Calculated properties

* MnSbTe, neutral Sb vacancy in a sheet, 36-atom cell, from the pure elements: r2SCAN defect formation energy 0.0 eV
* ordered YGa$_{0.75}$Al$_{0.25}$ in Pmm2, neutral vacant Ga site (site 3 of 3), 32 atoms per supercell, pure elements as reference: r2SCAN defect formation energy 2.6 eV